Relaxed structures from a DFT study of La on Zr's site next to Ta on Zr's site in ZrO2 (P21/c)

They can include metastable forms and reference structures, such as a clean host or a free molecule. Learned potentials proposed many of the starting structures, and made any amorphous part.

A periodic cell (LaO96TaZr46), relaxed in HSE06:
144
Lattice="-4.2653 -10.3944 -5.2491 4.2653 -10.3944 5.2491 -11.1837 5.1972 5.2491" pbc="T T T"
Zr -3.337 -10.172 -3.694
O -4.941 -9.068 -2.707
O -4.488 -11.736 -2.46
O -4.488 -6.538 -2.512
O -7.757 -9.49 -1.858
O -2.61 -14.705 -1.835
O -2.595 -9.505 -1.821
O -2.65 -4.37 -1.807
Zr -6.049 -10.617 -1.523
Zr -6.06 -5.422 -1.532
Zr -3.81 -13.217 -1.091
Zr -8.96 -8.017 -1.105
Zr -3.83 -8.022 -1.096
O -2.084 -17.328 -0.805
O -7.257 -12.097 -0.795
O -2.09 -12.108 -0.788
O -12.401 -6.911 -0.798
O -7.254 -6.907 -0.795
O -2.096 -6.935 -0.808
O -5.386 -14.325 -0.117
O -0.232 -14.289 -0.125
O -0.188 -9.162 -0.099
O -10.524 -9.135 -0.13
O -5.403 -9.14 -0.108
O -5.414 -3.953 -0.11
O -0.224 -3.967 -0.107
O -10.51 -3.931 -0.116
O -0.09 -19.378 0.031
O -4.926 -11.664 0.134
O -10.074 -6.463 0.127
O -4.924 -6.475 0.107
O -3.053 -13.892 0.796
O -8.204 -8.686 0.79
O -3.082 -8.693 0.781
O -13.243 -3.526 0.797
O -8.208 -3.475 0.807
O -3.098 -3.524 0.85
Zr -1.318 -17.965 1.109
Zr -6.496 -12.772 1.101
Zr -1.346 -12.775 1.104
Zr -11.642 -7.588 1.09
Zr -6.497 -7.582 1.094
Zr -1.381 -7.568 1.089
Zr -11.613 -2.376 1.11
Zr -6.494 -2.375 1.098
Zr -1.354 -2.423 1.122
Zr -4.26 -15.366 1.536
Zr 0.905 -15.362 1.533
Zr -9.398 -10.171 1.529
Zr -4.261 -10.182 1.531
Ta 0.863 -10.143 1.466
Zr -9.396 -4.979 1.528
Zr -4.282 -4.997 1.529
Zr 0.906 -4.989 1.52
Zr -4.241 0.217 1.513
O -2.561 -16.493 1.83
O -7.691 -11.283 1.838
O -2.568 -11.314 1.841
O -12.82 -6.106 1.849
O -7.683 -6.074 1.813
O -2.559 -6.097 1.838
O -7.695 -0.886 1.834
O -2.532 -0.895 1.818
O -0.784 -9.108 2.383
O -5.825 -14.25 2.51
O -0.686 -14.253 2.504
O -10.969 -9.053 2.502
O -5.828 -9.061 2.513
O -10.959 -3.86 2.523
O -5.831 -3.861 2.507
O -0.671 -3.888 2.516
O -5.822 1.33 2.491
O -0.188 -11.698 2.705
O -5.367 -6.544 2.73
O -0.235 -6.544 2.743
O -5.364 -1.333 2.74
O -5.363 -16.93 2.752
O -10.5 -11.675 2.755
O -5.368 -11.726 2.751
O -10.498 -6.533 2.759
O -10.501 -1.337 2.751
O 1.381 -9.479 3.251
O -8.639 -14.712 3.43
O -3.5 -14.7 3.423
O -8.641 -9.498 3.416
O -3.502 -9.507 3.421
O -8.644 -4.309 3.43
O -3.515 -4.326 3.438
O -8.647 0.897 3.415
Zr -6.933 -15.809 3.734
Zr -12.077 -10.601 3.731
Zr -6.916 -10.596 3.722
Zr -1.782 -10.61 3.703
Zr -12.081 -5.431 3.715
Zr -6.928 -5.412 3.714
Zr -1.802 -5.406 3.726
Zr -12.092 -0.224 3.722
Zr -6.94 -0.216 3.712
Zr -9.827 -8.02 4.143
Zr -4.692 -8.008 4.147
Zr -9.841 -2.811 4.138
Zr -4.695 -2.82 4.145
Zr -9.779 -13.174 4.167
Zr -4.689 -13.204 4.154
Zr 0.436 -13.239 4.174
Zr 0.414 -7.962 4.157
Zr -9.86 2.384 4.151
O -8.105 -6.937 4.412
O 2.144 -12.307 4.501
O -8.103 -12.079 4.466
O -2.974 -12.102 4.454
O -2.979 -6.914 4.453
O -8.137 -1.715 4.464
O -6.275 -9.107 5.141
O -1.112 -9.117 5.111
O -6.271 -3.926 5.116
O -5.8 -6.442 5.327
O -0.654 -11.657 5.357
O -10.954 -11.602 5.369
O -5.785 -11.637 5.368
O -0.664 -6.453 5.377
O -10.965 -6.403 5.395
O -10.956 -1.289 5.371
O -5.807 -1.261 5.37
O -10.885 3.859 5.489
O 1.273 -8.752 5.97
O -9.084 -8.686 6.044
O -3.943 -8.679 6.043
O -3.93 -3.485 6.033
O -9.059 1.665 6.029
O -9.121 -3.542 6.071
Zr -7.372 -7.57 6.319
Zr -7.343 -2.352 6.349
Zr -2.238 -7.575 6.354
Zr -5.142 -10.161 6.783
Zr -5.122 -4.978 6.762
O -8.753 -6.063 6.882
O -8.569 -11.287 7.075
O -3.401 -6.068 7.071
O -8.581 -0.921 7.093
O -6.59 -3.744 7.704
O -6.737 -9.08 7.759
O -6.199 -6.597 7.881
La -7.873 -5.322 9.032

A periodic cell (LaO96TaZr46, charge -1, net moment 1 μB), relaxed in HSE06:
144
Lattice="-4.2653 -10.3944 -5.2491 4.2653 -10.3944 5.2491 -11.1837 5.1972 5.2491" pbc="T T T"
Zr -3.335 -10.172 -3.695
O -4.942 -9.07 -2.711
O -4.487 -11.733 -2.461
O -4.489 -6.546 -2.512
O -2.613 -14.704 -1.826
O -7.761 -9.498 -1.849
O -2.594 -9.504 -1.82
O -2.646 -4.367 -1.811
Zr -6.047 -10.615 -1.523
Zr -6.054 -5.421 -1.538
Zr -3.807 -13.212 -1.087
Zr -8.96 -8.017 -1.103
Zr -3.821 -8.023 -1.094
O -2.074 -17.354 -0.829
O -7.251 -12.102 -0.802
O -2.101 -12.091 -0.783
O -12.391 -6.91 -0.8
O -7.246 -6.915 -0.809
O -2.1 -6.928 -0.802
O -5.383 -14.323 -0.117
O -0.243 -14.303 -0.126
O -0.209 -9.151 -0.108
O -10.526 -9.135 -0.124
O -5.401 -9.138 -0.112
O -5.413 -3.952 -0.114
O -0.225 -3.962 -0.105
O -10.507 -3.934 -0.117
O -0.092 -19.382 0.027
O -4.928 -11.659 0.136
O -10.065 -6.463 0.118
O -4.923 -6.472 0.106
O -3.053 -13.877 0.803
O -8.205 -8.683 0.79
O -3.085 -8.685 0.79
O -13.242 -3.529 0.795
O -8.207 -3.47 0.809
O -3.098 -3.523 0.853
Zr -1.321 -17.972 1.103
Zr -6.495 -12.771 1.1
Zr -1.328 -12.753 1.097
Zr -11.638 -7.583 1.091
Zr -6.495 -7.583 1.09
Zr -1.363 -7.574 1.097
Zr -11.61 -2.377 1.116
Zr -6.494 -2.371 1.096
Zr -1.354 -2.417 1.118
Zr -4.253 -15.36 1.531
Zr 0.905 -15.365 1.526
Zr -9.403 -10.177 1.531
Zr -4.257 -10.18 1.536
Ta 0.826 -10.16 1.503
Zr -9.392 -4.981 1.526
Zr -4.277 -4.998 1.53
Zr 0.904 -4.983 1.521
Zr -4.245 0.221 1.516
O -2.551 -16.479 1.814
O -7.691 -11.285 1.829
O -2.57 -11.301 1.843
O -7.672 -6.067 1.799
O -2.553 -6.094 1.838
O -7.688 -0.874 1.826
O -2.53 -0.886 1.815
O -12.818 -6.103 1.851
O -0.683 -14.261 2.497
O -5.82 -14.248 2.509
O -5.834 -9.058 2.506
O -0.849 -9.054 2.468
O -10.972 -9.049 2.505
O -10.955 -3.864 2.523
O -5.828 -3.859 2.504
O -0.674 -3.879 2.517
O -5.823 1.335 2.506
O -5.355 -16.929 2.748
O -0.21 -11.729 2.714
O -10.491 -6.531 2.735
O -5.363 -6.545 2.729
O -0.223 -6.525 2.743
O -5.362 -1.331 2.738
O -10.5 -11.675 2.758
O -5.371 -11.727 2.752
O -10.5 -1.336 2.753
O 1.319 -9.551 3.325
O -8.63 -14.707 3.429
O -3.501 -14.707 3.426
O -8.64 -9.51 3.406
O -3.527 -9.525 3.441
O -8.64 -4.32 3.424
O -3.516 -4.329 3.442
O -8.648 0.895 3.421
Zr -6.928 -15.807 3.729
Zr -12.078 -10.608 3.73
Zr -6.919 -10.593 3.723
Zr -1.776 -10.601 3.703
Zr -12.065 -5.429 3.726
Zr -6.927 -5.418 3.715
Zr -1.8 -5.407 3.725
Zr -12.087 -0.226 3.723
Zr -6.937 -0.213 3.714
Zr -9.836 -8.017 4.144
Zr 0.396 -7.975 4.149
Zr -4.698 -2.818 4.146
Zr -9.858 2.387 4.149
Zr -9.781 -13.174 4.165
Zr -4.686 -13.201 4.156
Zr 0.436 -13.241 4.169
Zr -4.698 -8.011 4.153
Zr -9.836 -2.825 4.155
O -8.09 -6.957 4.386
O -8.129 -1.716 4.443
O 2.142 -12.305 4.505
O -8.102 -12.081 4.468
O -2.974 -12.108 4.454
O -2.974 -6.92 4.45
O -6.261 -9.125 5.134
O -1.129 -9.117 5.145
O -6.263 -3.929 5.11
O -10.926 -6.459 5.342
O -5.793 -6.441 5.326
O -0.653 -11.655 5.36
O -10.953 -11.61 5.368
O -5.783 -11.646 5.374
O -0.665 -6.448 5.375
O -10.954 -1.28 5.372
O -5.805 -1.262 5.365
O -10.886 3.864 5.484
O -9.076 -8.727 6.018
O 1.254 -8.728 5.994
O -3.926 -3.483 6.032
O -9.062 1.68 6.037
O -3.949 -8.665 6.059
O -9.109 -3.506 6.06
Zr -7.391 -7.548 6.327
Zr -7.372 -2.366 6.336
Zr -2.234 -7.575 6.356
Zr -5.147 -10.158 6.784
Zr -5.121 -4.979 6.759
O -8.696 -6.119 6.887
O -8.571 -11.302 7.083
O -3.389 -6.055 7.065
O -8.571 -0.893 7.079
O -6.581 -3.741 7.701
O -6.738 -9.078 7.764
O -6.157 -6.597 7.894
La -7.87 -5.324 9.005

A periodic cell (LaO96TaZr46), relaxed in DD-r2SCAN (20.6% exact exchange):
144
Lattice="-4.2734 -10.3983 -5.2344 4.2734 -10.3983 5.2344 -11.1317 5.1992 5.2344" pbc="T T T"
Zr -3.34 -10.182 -3.683
O -4.943 -9.067 -2.694
O -4.475 -11.743 -2.462
O -4.475 -6.544 -2.512
O -2.628 -14.74 -1.804
O -7.758 -9.521 -1.832
O -2.612 -9.539 -1.791
O -2.673 -4.408 -1.774
Zr -6.033 -10.615 -1.521
Zr -6.044 -5.418 -1.528
Zr -3.802 -13.216 -1.088
Zr -8.937 -8.015 -1.102
Zr -3.821 -8.02 -1.094
O -2.055 -17.374 -0.836
O -7.216 -12.13 -0.822
O -2.064 -12.141 -0.809
O -2.068 -6.97 -0.833
O -12.346 -6.939 -0.818
O -7.214 -6.936 -0.817
O -5.376 -14.334 -0.111
O -0.236 -14.3 -0.117
O -0.192 -9.17 -0.09
O -10.499 -9.142 -0.123
O -5.393 -9.146 -0.103
O -5.403 -3.956 -0.105
O -0.227 -3.974 -0.098
O -10.485 -3.935 -0.109
O -0.089 -19.389 0.038
O -4.902 -11.666 0.126
O -10.033 -6.463 0.119
O -4.9 -6.474 0.1
O -3.06 -13.869 0.817
O -8.194 -8.661 0.811
O -3.089 -8.665 0.803
O -13.216 -3.5 0.821
O -8.196 -3.449 0.827
O -3.11 -3.483 0.876
Zr -1.308 -17.977 1.105
Zr -6.469 -12.781 1.097
Zr -1.335 -12.786 1.1
Zr -11.599 -7.596 1.088
Zr -6.47 -7.589 1.091
Zr -1.369 -7.573 1.083
Zr -11.568 -2.381 1.108
Zr -6.467 -2.382 1.093
Zr -1.342 -2.43 1.117
Zr -4.242 -15.377 1.531
Zr 0.909 -15.376 1.529
Zr -9.364 -10.18 1.524
Zr -4.242 -10.191 1.525
Ta 0.865 -10.154 1.463
Zr -9.361 -4.987 1.524
Zr -4.262 -5.001 1.524
Zr 0.91 -4.997 1.516
Zr -4.223 0.212 1.507
O -2.525 -16.47 1.798
O -7.639 -11.259 1.808
O -2.532 -11.29 1.811
O -12.753 -6.081 1.821
O -2.521 -6.065 1.805
O -7.632 -6.05 1.787
O -7.643 -0.861 1.806
O -2.49 -0.862 1.778
O -0.78 -9.101 2.384
O -5.804 -14.252 2.51
O -0.679 -14.256 2.504
O -10.934 -9.056 2.503
O -5.806 -9.06 2.511
O -10.922 -3.86 2.524
O -5.811 -3.859 2.506
O -0.665 -3.884 2.515
O -5.801 1.334 2.491
O -5.327 -16.939 2.737
O -10.448 -11.682 2.741
O -5.332 -11.733 2.736
O -0.168 -11.706 2.684
O -10.446 -6.539 2.745
O -5.331 -6.547 2.716
O -0.214 -6.546 2.727
O -10.449 -1.34 2.737
O -5.327 -1.335 2.723
O 1.352 -9.533 3.271
O -8.619 -14.745 3.444
O -3.494 -14.732 3.435
O -8.619 -9.529 3.431
O -3.496 -9.538 3.434
O -8.622 -4.338 3.445
O -8.624 0.872 3.427
O -3.511 -4.357 3.453
Zr -6.896 -15.81 3.723
Zr -12.024 -10.603 3.719
Zr -6.878 -10.595 3.713
Zr -1.758 -10.608 3.691
Zr -12.026 -5.428 3.705
Zr -6.892 -5.409 3.705
Zr -1.78 -5.403 3.716
Zr -12.039 -0.219 3.711
Zr -6.902 -0.21 3.702
Zr -4.658 -13.204 4.142
Zr -9.783 -8.018 4.134
Zr -4.663 -8.006 4.135
Zr 0.428 -7.963 4.139
Zr -9.797 -2.808 4.129
Zr -4.665 -2.816 4.133
Zr -9.816 2.392 4.14
Zr -9.735 -13.174 4.155
Zr 0.453 -13.237 4.158
O -8.037 -12.113 4.429
O -2.925 -12.134 4.417
O -8.044 -6.967 4.379
O -2.931 -6.944 4.415
O -8.078 -1.742 4.431
O 2.189 -12.357 4.451
O -6.242 -9.114 5.133
O -1.097 -9.122 5.104
O -6.239 -3.93 5.109
O -0.619 -11.657 5.331
O -10.891 -11.607 5.347
O -5.735 -11.638 5.346
O -5.754 -6.442 5.309
O -10.894 -1.288 5.349
O -5.759 -1.26 5.348
O -0.631 -6.454 5.354
O -10.901 -6.404 5.374
O -10.82 3.861 5.466
O -3.925 -8.655 6.048
O 1.275 -8.728 5.973
O -3.912 -3.458 6.038
O -9.024 1.69 6.036
O -9.053 -8.66 6.054
O -9.091 -3.517 6.085
Zr -7.324 -7.577 6.305
Zr -2.203 -7.583 6.336
Zr -7.295 -2.359 6.331
Zr -5.08 -4.984 6.744
Zr -5.099 -10.17 6.764
O -8.682 -6.036 6.837
O -8.493 -11.262 7.03
O -3.342 -6.043 7.027
O -8.508 -0.894 7.05
O -6.692 -9.08 7.745
O -6.544 -3.742 7.688
O -6.143 -6.599 7.857
La -7.821 -5.317 9.013

A periodic cell (LaO96TaZr46, charge -1, net moment 1 μB), relaxed in DD-r2SCAN (20.6% exact exchange):
144
Lattice="-4.2734 -10.3983 -5.2344 4.2734 -10.3983 5.2344 -11.1317 5.1992 5.2344" pbc="T T T"
Zr -3.339 -10.182 -3.683
O -4.945 -9.07 -2.697
O -4.475 -11.74 -2.462
O -4.479 -6.553 -2.512
O -2.632 -14.74 -1.796
O -7.763 -9.529 -1.822
O -2.613 -9.537 -1.79
O -2.67 -4.403 -1.779
Zr -6.033 -10.614 -1.521
Zr -6.04 -5.418 -1.533
Zr -3.801 -13.212 -1.084
Zr -8.938 -8.015 -1.099
Zr -3.815 -8.021 -1.092
O -2.048 -17.399 -0.858
O -7.211 -12.136 -0.828
O -2.079 -12.125 -0.804
O -2.075 -6.961 -0.826
O -12.339 -6.938 -0.82
O -7.208 -6.944 -0.829
O -5.375 -14.333 -0.11
O -0.248 -14.314 -0.118
O -0.215 -9.157 -0.099
O -10.502 -9.141 -0.117
O -5.392 -9.145 -0.106
O -5.403 -3.957 -0.109
O -0.229 -3.968 -0.095
O -10.483 -3.938 -0.11
O -0.093 -19.393 0.034
O -4.905 -11.662 0.127
O -10.027 -6.463 0.112
O -4.901 -6.471 0.099
O -3.06 -13.858 0.823
O -8.197 -8.658 0.811
O -3.093 -8.659 0.81
O -13.216 -3.504 0.818
O -8.197 -3.446 0.829
O -3.111 -3.484 0.881
Zr -1.312 -17.985 1.1
Zr -6.469 -12.781 1.096
Zr -1.32 -12.768 1.094
Zr -11.598 -7.592 1.089
Zr -6.469 -7.59 1.088
Zr -1.354 -7.58 1.091
Zr -11.567 -2.383 1.113
Zr -6.469 -2.378 1.093
Zr -1.344 -2.424 1.114
Zr -4.237 -15.372 1.527
Zr 0.908 -15.379 1.523
Zr -9.37 -10.186 1.527
Zr -4.24 -10.188 1.531
Ta 0.829 -10.168 1.503
Zr -9.359 -4.988 1.522
Zr -4.26 -5.003 1.525
Zr 0.907 -4.991 1.517
Zr -4.229 0.215 1.51
O -2.517 -16.46 1.784
O -7.64 -11.261 1.799
O -2.537 -11.281 1.813
O -12.753 -6.08 1.825
O -2.517 -6.064 1.807
O -7.624 -6.044 1.773
O -2.491 -0.855 1.777
O -7.639 -0.849 1.799
O -5.8 -14.251 2.508
O -0.678 -14.268 2.497
O -10.937 -9.052 2.506
O -5.813 -9.058 2.505
O -0.846 -9.045 2.469
O -10.919 -3.863 2.523
O -5.809 -3.858 2.503
O -0.669 -3.877 2.517
O -5.803 1.339 2.505
O -5.321 -16.938 2.734
O -10.45 -11.682 2.744
O -5.337 -11.734 2.737
O -0.198 -11.743 2.7
O -10.442 -6.538 2.724
O -5.329 -6.549 2.716
O -0.203 -6.528 2.728
O -10.45 -1.339 2.74
O -5.327 -1.334 2.723
O 1.29 -9.598 3.344
O -8.61 -14.739 3.442
O -3.495 -14.739 3.438
O -8.619 -9.54 3.42
O -8.62 -4.348 3.437
O -8.627 0.87 3.433
O -3.521 -9.556 3.453
O -3.513 -4.36 3.456
Zr -6.892 -15.808 3.719
Zr -12.027 -10.609 3.719
Zr -6.882 -10.592 3.714
Zr -1.754 -10.6 3.693
Zr -12.013 -5.426 3.717
Zr -6.892 -5.415 3.707
Zr -1.78 -5.404 3.715
Zr -12.037 -0.221 3.713
Zr -6.901 -0.208 3.704
Zr -4.656 -13.201 4.143
Zr -9.791 -8.016 4.135
Zr -4.668 -8.01 4.14
Zr 0.409 -7.975 4.133
Zr -9.792 -2.821 4.147
Zr -4.668 -2.815 4.133
Zr -9.816 2.395 4.139
Zr -9.738 -13.174 4.153
Zr 0.45 -13.24 4.154
O -8.038 -12.114 4.431
O -2.928 -12.139 4.419
O -8.032 -6.985 4.354
O -2.929 -6.95 4.414
O -8.07 -1.742 4.41
O 2.184 -12.353 4.459
O -6.23 -9.132 5.126
O -1.115 -9.124 5.138
O -6.231 -3.933 5.103
O -0.621 -11.657 5.337
O -10.892 -11.615 5.346
O -10.873 -6.457 5.325
O -5.748 -6.442 5.307
O -5.759 -1.261 5.343
O -5.735 -11.648 5.352
O -0.634 -6.451 5.352
O -10.894 -1.278 5.35
O -10.825 3.867 5.462
O -9.044 -8.704 6.027
O 1.255 -8.705 5.996
O -3.909 -3.457 6.037
O -9.029 1.705 6.043
O -3.931 -8.643 6.063
O -9.073 -3.483 6.068
Zr -7.342 -7.555 6.313
Zr -2.202 -7.584 6.338
Zr -7.324 -2.372 6.319
Zr -5.081 -4.985 6.742
Zr -5.106 -10.167 6.765
O -8.625 -6.096 6.847
O -8.498 -11.278 7.04
O -3.333 -6.032 7.022
O -8.498 -0.866 7.036
O -6.695 -9.078 7.75
O -6.535 -3.739 7.686
O -6.103 -6.599 7.87
La -7.822 -5.319 8.986

A periodic cell (LaO96TaZr46), relaxed in r2SCAN:
144
Lattice="-4.2817 -10.4501 -5.2588 4.2817 -10.4501 5.2588 -11.1779 5.2251 5.2588" pbc="T T T"
Zr -3.348 -10.228 -3.702
O -4.961 -9.112 -2.708
O -4.484 -11.802 -2.473
O -4.485 -6.578 -2.523
O -2.635 -14.816 -1.808
O -7.784 -9.572 -1.836
O -2.62 -9.59 -1.795
O -2.679 -4.432 -1.778
Zr -6.051 -10.673 -1.526
Zr -6.061 -5.45 -1.533
Zr -3.816 -13.286 -1.096
Zr -8.97 -8.06 -1.109
Zr -3.836 -8.064 -1.102
O -2.062 -17.463 -0.845
O -7.24 -12.193 -0.83
O -2.07 -12.205 -0.818
O -12.389 -6.977 -0.827
O -7.238 -6.974 -0.826
O -2.074 -7.008 -0.841
O -5.399 -14.406 -0.113
O -0.24 -14.373 -0.118
O -10.539 -9.188 -0.125
O -5.415 -9.192 -0.105
O -0.197 -9.216 -0.091
O -10.526 -3.955 -0.111
O -5.425 -3.976 -0.107
O -0.231 -3.993 -0.1
O -0.094 -19.487 0.036
O -4.916 -11.723 0.127
O -10.066 -6.494 0.121
O -4.914 -6.505 0.101
O -3.072 -13.935 0.826
O -8.224 -8.701 0.819
O -3.101 -8.705 0.811
O -13.265 -3.514 0.83
O -8.227 -3.464 0.835
O -3.122 -3.497 0.884
Zr -1.313 -18.064 1.112
Zr -6.491 -12.841 1.104
Zr -1.339 -12.845 1.107
Zr -11.64 -7.63 1.095
Zr -6.492 -7.622 1.098
Zr -1.374 -7.607 1.09
Zr -11.609 -2.388 1.115
Zr -6.489 -2.389 1.1
Zr -1.346 -2.437 1.124
Zr -4.261 -15.449 1.536
Zr 0.908 -15.448 1.535
Zr -9.401 -10.226 1.529
Zr -4.261 -10.237 1.53
Ta 0.869 -10.201 1.469
Zr -9.398 -5.007 1.529
Zr -4.281 -5.021 1.528
Zr 0.909 -5.017 1.521
Zr -4.242 0.218 1.512
O -2.536 -16.549 1.801
O -7.669 -11.312 1.812
O -2.544 -11.342 1.814
O -12.8 -6.108 1.825
O -7.662 -6.077 1.791
O -2.532 -6.092 1.809
O -7.673 -0.862 1.81
O -2.502 -0.863 1.782
O -0.787 -9.143 2.397
O -5.831 -14.323 2.52
O -0.688 -14.326 2.514
O -10.979 -9.101 2.513
O -5.834 -9.105 2.522
O -10.968 -3.879 2.535
O -5.838 -3.878 2.516
O -0.674 -3.903 2.525
O -5.828 1.341 2.501
O -5.351 -11.792 2.75
O -0.17 -11.766 2.699
O -5.349 -6.58 2.73
O -0.215 -6.578 2.741
O -5.346 -1.343 2.738
O -5.346 -17.024 2.75
O -10.486 -11.742 2.755
O -10.484 -6.573 2.759
O -10.486 -1.348 2.751
O 1.354 -9.587 3.292
O -8.659 0.873 3.448
O -8.655 -14.822 3.465
O -3.511 -14.808 3.455
O -8.654 -9.579 3.451
O -3.513 -9.589 3.454
O -8.657 -4.361 3.465
O -3.527 -4.381 3.473
Zr -6.923 -15.893 3.743
Zr -12.071 -10.66 3.74
Zr -6.905 -10.652 3.732
Zr -1.767 -10.665 3.71
Zr -12.072 -5.459 3.725
Zr -6.919 -5.44 3.724
Zr -1.789 -5.434 3.735
Zr -12.085 -0.224 3.731
Zr -6.929 -0.216 3.721
Zr -9.84 -2.827 4.146
Zr -4.688 -2.835 4.15
Zr -4.682 -13.274 4.159
Zr 0.448 -13.306 4.175
Zr -9.777 -13.244 4.173
Zr -9.825 -8.063 4.151
Zr -4.686 -8.05 4.151
Zr 0.421 -8.008 4.155
Zr -9.858 2.399 4.157
O -8.072 -12.176 4.445
O -2.942 -12.197 4.433
O -8.079 -7.003 4.396
O -2.947 -6.981 4.431
O -8.112 -1.753 4.448
O 2.192 -12.417 4.468
O -1.112 -9.169 5.126
O -6.271 -3.951 5.132
O -6.275 -9.159 5.156
O -5.777 -6.474 5.334
O -10.934 -11.665 5.373
O -5.758 -11.695 5.372
O -0.625 -11.715 5.357
O -0.637 -6.486 5.379
O -10.943 -6.435 5.401
O -10.936 -1.293 5.375
O -5.783 -1.266 5.374
O -10.862 3.882 5.492
O 1.268 -8.766 6.007
O -9.093 -8.7 6.086
O -3.947 -8.695 6.081
O -9.13 -3.533 6.118
O -3.933 -3.473 6.071
O -9.064 1.702 6.069
Zr -7.355 -7.612 6.336
Zr -2.217 -7.617 6.367
Zr -7.327 -2.365 6.362
Zr -5.128 -10.216 6.794
Zr -5.108 -5.005 6.772
O -8.718 -6.066 6.867
O -8.533 -11.315 7.059
O -3.363 -6.071 7.056
O -8.548 -0.896 7.078
O -6.582 -3.762 7.724
O -6.729 -9.125 7.78
O -6.17 -6.634 7.895
La -7.855 -5.349 9.053

A periodic cell (LaO96TaZr46, charge -1, net moment 1 μB), relaxed in r2SCAN:
144
Lattice="-4.2817 -10.4501 -5.2588 4.2817 -10.4501 5.2588 -11.1779 5.2251 5.2588" pbc="T T T"
Zr -3.347 -10.229 -3.702
O -4.963 -9.116 -2.711
O -4.484 -11.8 -2.473
O -4.487 -6.586 -2.522
O -2.639 -14.818 -1.799
O -7.787 -9.578 -1.828
O -2.619 -9.589 -1.794
O -2.676 -4.429 -1.782
Zr -6.05 -10.672 -1.525
Zr -6.057 -5.449 -1.539
Zr -3.815 -13.283 -1.09
Zr -8.97 -8.06 -1.107
Zr -3.829 -8.066 -1.099
O -2.054 -17.489 -0.866
O -7.237 -12.198 -0.835
O -2.081 -12.191 -0.813
O -12.383 -6.976 -0.828
O -7.233 -6.98 -0.837
O -2.078 -7.001 -0.835
O -5.398 -14.404 -0.112
O -0.253 -14.386 -0.119
O -10.543 -9.188 -0.119
O -5.415 -9.191 -0.107
O -0.211 -9.207 -0.097
O -10.525 -3.958 -0.112
O -5.426 -3.977 -0.11
O -0.234 -3.989 -0.097
O -0.097 -19.491 0.032
O -4.919 -11.719 0.129
O -10.06 -6.495 0.113
O -4.914 -6.503 0.1
O -3.073 -13.922 0.833
O -8.226 -8.7 0.819
O -3.103 -8.701 0.817
O -13.265 -3.517 0.828
O -8.228 -3.461 0.837
O -3.122 -3.498 0.888
Zr -1.316 -18.071 1.107
Zr -6.492 -12.84 1.104
Zr -1.323 -12.825 1.101
Zr -11.639 -7.626 1.096
Zr -6.492 -7.623 1.095
Zr -1.359 -7.612 1.098
Zr -11.608 -2.39 1.12
Zr -6.492 -2.385 1.1
Zr -1.348 -2.431 1.122
Zr 0.908 -15.45 1.529
Zr -4.255 -15.444 1.532
Zr -9.407 -10.232 1.532
Zr -4.258 -10.234 1.537
Ta 0.832 -10.214 1.504
Zr -9.397 -5.009 1.527
Zr -4.28 -5.022 1.529
Zr 0.906 -5.012 1.523
Zr -4.247 0.22 1.514
O -2.528 -16.54 1.787
O -7.67 -11.314 1.804
O -2.547 -11.332 1.817
O -12.799 -6.107 1.828
O -7.654 -6.073 1.778
O -2.529 -6.09 1.81
O -7.67 -0.852 1.805
O -2.503 -0.858 1.782
O -5.828 -14.322 2.519
O -0.686 -14.335 2.508
O -10.984 -9.098 2.516
O -5.842 -9.102 2.517
O -0.85 -9.099 2.469
O -10.966 -3.882 2.534
O -5.836 -3.876 2.514
O -0.677 -3.896 2.528
O -5.83 1.345 2.515
O -5.341 -17.024 2.747
O -0.189 -11.797 2.708
O -10.479 -6.572 2.738
O -5.348 -6.582 2.728
O -0.208 -6.562 2.742
O -5.346 -1.341 2.737
O -5.356 -11.794 2.752
O -10.488 -11.742 2.758
O -10.486 -1.346 2.754
O 1.298 -9.646 3.349
O -8.654 -9.589 3.442
O -8.648 -14.817 3.464
O -3.512 -14.815 3.458
O -3.536 -9.603 3.472
O -8.654 -4.372 3.457
O -3.53 -4.383 3.476
O -8.662 0.871 3.455
Zr -6.92 -15.892 3.738
Zr -12.074 -10.667 3.739
Zr -1.762 -10.659 3.711
Zr -6.909 -10.649 3.733
Zr -12.059 -5.458 3.737
Zr -6.919 -5.446 3.726
Zr -1.79 -5.435 3.735
Zr -12.082 -0.226 3.733
Zr -6.929 -0.215 3.724
Zr 0.403 -8.018 4.148
Zr -4.68 -13.272 4.16
Zr 0.445 -13.31 4.171
Zr -9.779 -13.244 4.17
Zr -9.834 -8.061 4.152
Zr -4.693 -8.054 4.157
Zr -9.834 -2.839 4.16
Zr -4.693 -2.833 4.151
Zr -9.859 2.403 4.156
O -8.072 -12.177 4.447
O -2.945 -12.203 4.436
O -8.067 -7.019 4.376
O -2.945 -6.986 4.43
O -8.105 -1.757 4.43
O 2.186 -12.413 4.475
O -6.263 -3.953 5.126
O -6.265 -9.175 5.151
O -1.129 -9.169 5.158
O -5.768 -6.473 5.332
O -10.935 -11.673 5.373
O -5.759 -11.703 5.378
O -0.627 -11.715 5.362
O -10.904 -6.483 5.355
O -0.638 -6.482 5.378
O -10.934 -1.285 5.377
O -5.783 -1.267 5.37
O -10.866 3.887 5.488
O 1.253 -8.749 6.024
O -9.088 -8.74 6.064
O -3.953 -8.685 6.095
O -9.119 -3.507 6.107
O -3.931 -3.472 6.07
O -9.069 1.716 6.077
Zr -7.375 -7.586 6.342
Zr -2.216 -7.617 6.369
Zr -7.356 -2.379 6.352
Zr -5.136 -10.212 6.795
Zr -5.11 -5.006 6.77
O -8.682 -6.114 6.874
O -8.536 -11.33 7.067
O -3.356 -6.061 7.052
O -8.541 -0.871 7.067
O -6.575 -3.76 7.723
O -6.732 -9.121 7.786
O -6.138 -6.632 7.907
La -7.858 -5.349 9.029
